Simulation summary

## Y3CoSi3 [C2/m]
DFT (r2SCAN) results
resistivity times mean free path along worst axis: 75.9 ×10⁻¹⁶ Ω m²

## CaCd4 [Immm]
DFT (r2SCAN) results
resistivity times mean free path along worst axis: 20.1 ×10⁻¹⁶ Ω m²

## ordered BaCu2Sn0.5Ge1.5 [P-4m2]
DFT (r2SCAN) results
resistivity times mean free path along worst axis: 24.7 ×10⁻¹⁶ Ω m²

## PdAuGa4 [I41/amd]
DFT (r2SCAN) results
resistivity times mean free path along worst axis: 10.5 ×10⁻¹⁶ Ω m²

## Sr2PdSn3 [Cm]
DFT (r2SCAN) results
resistivity times mean free path along worst axis: 60.7 ×10⁻¹⁶ Ω m²

## La6Ru2IrAu [R3]
DFT (r2SCAN) results
resistivity times mean free path along worst axis: 41.9 ×10⁻¹⁶ Ω m²

## Ca8Mn3N8 [C2/m]
DFT (r2SCAN) results
resistivity times mean free path along worst axis: 854 ×10⁻¹⁶ Ω m²
spin polarisation of current: -100 %

## ZrNb3In2C2 [P3m1]
DFT (r2SCAN) results
resistivity times mean free path along worst axis: 37.1 ×10⁻¹⁶ Ω m²

## YSc2Ga4 [Immm]
DFT (r2SCAN) results
resistivity times mean free path along worst axis: 29.1 ×10⁻¹⁶ Ω m²

## Sc6Mg5Ga [Cmmm]
DFT (r2SCAN) results
resistivity times mean free path along worst axis: 21.6 ×10⁻¹⁶ Ω m²
spin polarisation of current: -3 %

## BaMg2ZnGe [I4mm]
DFT (r2SCAN) results
resistivity times mean free path along worst axis: 27.2 ×10⁻¹⁶ Ω m²

## La2YMg3Ir2Pt [Amm2]
DFT (r2SCAN) results
resistivity times mean free path along worst axis: 35.2 ×10⁻¹⁶ Ω m²

## Cu3Al2Se6 [I-42d]
DFT (r2SCAN) results
resistivity times mean free path along worst axis: 40.7 ×10⁻¹⁶ Ω m²

## NbPdAl [Cmcm]
DFT (r2SCAN) results
resistivity times mean free path along worst axis: 17.2 ×10⁻¹⁶ Ω m²

## Ba3Ag2Zn9 [Immm]
DFT (r2SCAN) results
resistivity times mean free path along worst axis: 25.6 ×10⁻¹⁶ Ω m²

## SrMgIn6 [P4/mmm]
DFT (r2SCAN) results
resistivity times mean free path along worst axis: 19.0 ×10⁻¹⁶ Ω m²

## Zr5Ga2Si [I4/mcm]
DFT (r2SCAN) results
resistivity times mean free path along worst axis: 25.1 ×10⁻¹⁶ Ω m²
spin polarisation of current: 44 %

## DyZn5Al3 [I4/mmm]
DFT (r2SCAN) results
resistivity times mean free path along worst axis: 29.9 ×10⁻¹⁶ Ω m²

## BaPt2CuGa4 [R-3m]
DFT (r2SCAN) results
resistivity times mean free path along worst axis: 32.0 ×10⁻¹⁶ Ω m²

## V2CrRu [P4/mmm]
DFT (r2SCAN) results
resistivity times mean free path along worst axis: 10.9 ×10⁻¹⁶ Ω m²
spin polarisation of current: 22 %

## DyRhGe [Pnma]
DFT (r2SCAN) results
resistivity times mean free path along worst axis: 27.6 ×10⁻¹⁶ Ω m²

## MgNi3Si6 [R-3m]
DFT (r2SCAN) results
resistivity times mean free path along worst axis: 20.2 ×10⁻¹⁶ Ω m²

## La2Mg4RhAg [Amm2]
DFT (r2SCAN) results
resistivity times mean free path along worst axis: 43.2 ×10⁻¹⁶ Ω m²

## La2Sc3 [R-3m]
DFT (r2SCAN) results
resistivity times mean free path along worst axis: 40.0 ×10⁻¹⁶ Ω m²